{"compound": "TiFe2Co5", "space_group": "I4/mmm", "system": "(100) surface, 3.9 Å film", "method": "r²SCAN", "remark": "doubtful", "avg. NN distance r_NN [angstrom]": 2.374, "slab thickness between the outermost nuclei [angstrom]": 2.677, "shortest interatomic distance d_min [angstrom]": 2.338}
{"compound": "MoW₉Ta₂(101̄0) surface", "space_group": "P3̄m1, No. 164", "system": "3.9 Å thick layer", "method": "r²SCAN", "avg. NN distance r_NN [angstrom]": 2.493, "slab thickness between the outermost nuclei [angstrom]": 2.497, "shortest interatomic distance d_min [angstrom]": 2.346}
{"compound": "TlAcSe₂(112̄0) surface", "space_group": "R3̄m, No. 166", "system": "13.5 Å thick layer", "method": "HSE06", "avg. NN distance r_NN [angstrom]": 3.064, "slab thickness between the outermost nuclei [angstrom]": 11.21, "shortest interatomic distance d_min [angstrom]": 2.970}
{"compound": "TiMo2", "space_group": "I4/mmm", "system": "(110) surface, 11.0 Å film", "method": "r²SCAN", "avg. NN distance r_NN [angstrom]": 2.640, "slab thickness between the outermost nuclei [angstrom]": 8.736, "shortest interatomic distance d_min [angstrom]": 2.581}
{"compound": "Ru2Co3", "system": "(100) film, about 11 Å thick ({211} on the underlying cubic axes), with Cu for the outermost Ru", "method": "PBEsol", "remark": "doubtful", "avg. NN distance r_NN [angstrom]": 2.442, "thickness between the outermost atoms [angstrom]": 9.841, "nearest-neighbour separation between a substitutional atom and the host film [angstrom]": 2.414}
{"compound": "NiPtW(100) surface", "space_group": "I4mm, No. 107", "system": "6.8 Å thick layer", "method": "r²SCAN", "avg. NN distance r_NN [angstrom]": 2.513, "slab thickness between the outermost nuclei [angstrom]": 5.956, "shortest interatomic distance d_min [angstrom]": 2.350}
{"compound": "BaScP", "space_group": "P4/nmm", "system": "(100) surface, 10.5 Å film", "method": "r²SCAN", "avg. NN distance r_NN [angstrom]": 2.848, "slab thickness between the outermost nuclei [angstrom]": 8.854, "shortest interatomic distance d_min [angstrom]": 2.559}
{"compound": "BiRh₆Mg₅(010) surface", "space_group": "Cmmm, No. 65", "system": "13.2 Å thick layer", "method": "r²SCAN", "avg. NN distance r_NN [angstrom]": 2.670, "slab thickness between the outermost nuclei [angstrom]": 11.41, "shortest interatomic distance d_min [angstrom]": 2.620}
{"compound": "ilmenite-type magnesium metagermanate(101̄1) surface", "system": "12.3 Å thick layer", "method": "HSE06", "avg. NN distance r_NN [angstrom]": 1.858, "slab thickness between the outermost nuclei [angstrom]": 11.79, "shortest interatomic distance d_min [angstrom]": 1.724}
{"compound": "Rb₂Se₅(010) surface", "space_group": "C2/m, No. 12", "system": "17.0 Å thick layer", "method": "HSE06", "avg. NN distance r_NN [angstrom]": 2.679, "slab thickness between the outermost nuclei [angstrom]": 16.64, "shortest interatomic distance d_min [angstrom]": 2.327}
{"compound": "FeTaGe(112̄0) surface", "space_group": "P6₃mc, No. 186", "system": "4.1 Å thick layer", "method": "r²SCAN", "avg. NN distance r_NN [angstrom]": 2.648, "slab thickness between the outermost nuclei [angstrom]": 2.632, "shortest interatomic distance d_min [angstrom]": 2.613}
{"compound": "AlGa₂Zr₆", "system": "(101̄0)-cut slab, thickness: approx. 13 Å, indexing: ordered cell, substitution: In for outermost Ga", "method": "PBEsol", "avg. NN distance r_NN [angstrom]": 2.819, "thickness between the outermost atoms [angstrom]": 11.46, "nearest-neighbour separation between a substitutional atom and the host film [angstrom]": 2.929}